amorphous InGaZnO₄ quenched at 270 K/ps, O atom (bonded to 1 In, 1 Ga and 1 Zn at 1.80 to 2.05 Å), quenched, defect-free, sample ID 8 by HSE06 on r2SCAN geometries (remark: such values missed their lab check; a learned potential made the glass) => C_Q (e²qQ/h) of ¹⁷O 4.57 MHz